the aqueous equilibrium [Y(SO4)(H2O)7]⁺ ⇌ [Y(SO4)(OH)(H2O)6] + H⁺, ligand, in any protonation state: sulfate | LC-ωPBE-D3(BJ)/SMD//B3LYP-D4 with no outer waters and a literature proton hydration energy (remark: the same calculation in ωB97M-V/SMD missed its lab check; the method's mean absolute error on like measurements is 4.1 log units) | acid ionization constant (pK_a) at 25 °C: 11.3